the fcc Ir(111) / 4 atomic planes of fcc Al(111) / fcc Ir(111) junction (listed from the bottom up, strained by up to 2.5%, close-packed rows parallel, the two leads twinned) was studied in PBEsol (remark: the same calculation in r2SCAN missed its lab check; an idealized interface; a layer is distorted or partly rebuilt), where its work of adhesion between the Al and the upper Ir equals 5.17 J m-2.